| Formula | Space group | Case | Theory | Remark | Result |
|---|---|---|---|---|---|
| electron-induced loss of a singly charged iodine cation from gas-phase FeI(CO) leaving neutral Fe(CO) and 2 free electrons | - | - | B2GP-PLYP-D3(BJ)//ωB97X-D3(BJ) | not checked against measurements; includes a large, rough spin-orbit shift; a ground state's spin is unsure | thermochemical threshold energy at 0 K 14.04 eV |
| gas-phase dissociation MoCl3(NMe2)⁺ → MoCl2(NMe2) + Cl⁺ | - | - | ωB97M-V//ωB97X-D3(BJ) | not checked against measurements | dissociation energy at 0 K 8.73 eV |
| reaction TaNI* + H* → TaN* + HI* on N-terminated ε-TaN(10-11) | - | - | harmonic transition-state theory on rev-vdW-DF2 | this method missed its lab check on barriers; only an estimate, as no saddle converged | log10 of the forward rate constant in s⁻¹ (200 °C, per site at unit coverages) -15.9; log10 of the forward rate constant in s⁻¹ (300 °C, per site at unit coverages) -11.0; log10 of the forward rate constant in s⁻¹ (400 °C, per site at unit coverages) -7.5; log10 of the backward rate constant in s⁻¹ (300 °C, per site at unit coverages) 9.5 |
| hydroxylated monoclinic-phase HfO2 (-111), OH site density 2.3 per nm² terminal plus 2.3 per nm² bridging | - | reaction O-H* + AlMe3 → O-AlMe2* + CH4 (first ligand exchange), 1.31 nm² supercell | transition-state theory on rev-vdW-DF2//r2SCAN+rVV10 | r2SCAN+rVV10 missed its lab check on barriers | log10 of the rate constant of crossing the barrier in s⁻¹ (from the adsorbed state, 100 °C) 7.5; log10 of the rate constant of crossing the barrier in s⁻¹ (from the adsorbed state, 200 °C) 8.8; log10 of the rate constant of crossing the barrier in s⁻¹ (from the adsorbed state, 300 °C) 9.6; log10 of the rate constant of crossing the barrier in s⁻¹ (from the adsorbed state, 400 °C) 10.1 |
| ZrBeSi | P63/mmc, No. 194 | r2SCAN lattice parameters and atomic positions | r2SCAN with spin–orbit coupling + Boltzmann transport with a constant relaxation time | the same calculation in r2SCAN missed its lab check on Hall coefficients for a constant mean free path | ordinary weak-field Hall coefficient at 295 K (negative if electron-like) (field along a) -7.64 ×10⁻¹⁰ m³/C; ordinary weak-field Hall coefficient at 295 K (negative if electron-like) (field along c) -38.7 ×10⁻¹⁰ m³/C; ordinary weak-field Hall coefficient at 295 K (negative if electron-like) (averaged over directions) -18.0 ×10⁻¹⁰ m³/C |
| amorphous In-Ga-Zn oxide (In:Ga:Zn = 3:1:2) | - | O atom (bonded to 2 In and 1 Zn; 3.02 Å from the defect) at an O vacancy holding two H (charge 0; as two H on metals; the missing O was bonded to 2 In and 1 Ga; nearest metals Ga at 1.8 Å, In at 2.1 Å, In at 2.4 Å, Ga at 3.4 Å and Zn at 3.5 Å) | r2SCAN | not checked against measurements; a learned potential made the glass; with the core hole its sign may differ | initial-state O 1s binding-energy shift (relative to its element's mean in the defect-free film) -0.36 eV; initial-state O 1s binding-energy shift (relative to the same atom without the defect) -0.35 eV |
| Ce-doped tetragonal ZrO2 (P42/nmc) with 6.25% of the cation sites substituted | - | lattice-matched to the polar phase's (111) plane under +3% biaxial strain, own minimum-energy orientation, cation disorder from a single Zr30Ce2O64 SQS | r2SCAN+rVV10 | the tetragonal cell is distorted, and is tetragonal only on average | effective coordination number of Ce 7.2; mean bond length of Ce 2.301 Å; effective coordination number of Zr 6.3; mean bond length of Zr 2.146 Å; effective coordination number of O 3.2; mean bond length of O 2.155 Å |
| gaseous AuCl(NH3)⁻ | - | doublet, in loosely held pieces, anion of: amminechlorogold | ωB97X-D3(BJ) | - | Au-Cl distance 2.427 Å; Au-N distance 3.601 Å |